DFT results

Compound	Space group	Method	Conduction-band effective mass [m₀]
Mg2ZrO4	C2/m	optPBE-vdW	0.86
AlInMgTe₄	I-4, no. 82	PBEsol+D3	0.38